Computed values

| Compound | Space group | Case | Method | Result | measured |
|---|---|---|---|---|---|
| wurtzite CdS | - | +1.2% (0001) biaxial strain | PBEsol | unit-cell parameter a 4.179 angstrom; unit-cell edge length c 6.643 angstrom; calculated density 4.775 g/cm³; average nearest-neighbor distance 2.537 angstrom; minimum first-shell distance around Cd 2.537 angstrom; longest Cd–X distance (X = first-shell neighbor) 2.537 angstrom | unstrained CdS (P63mc): density = 4.87 g/cm³; unstrained CdS (wurtzite, P63mc): a = 4.137 Å (300 K) |
| Sc5In2GaN8 | Cm | -0.75% uniaxial strain along [100] | PBEsol | unit-cell parameter a 20.70 angstrom; b 3.186 angstrom; unit-cell edge length c 5.508 angstrom; calculated density 5.844 g/cm³; average nearest-neighbor distance 2.211 angstrom; minimum first-shell distance around N 2.167 angstrom | - |